Formula  Symmetry  Case  Functional  Lattice parameter a [Å]  Unit-cell parameter b [Å]  Lattice constant c [Å]  Volumetric mass density [g/cm³]  Nearest-neighbor distance averaged over all atoms [Å]  Minimum first-shell distance around Bi [Å]
La$_{6}$As$_{2}$SbBi$_{3}$  C2/m  -1% biaxial strain in the (010) plane  r2SCAN  19.80  4.611  9.103  7.117  3.159  3.237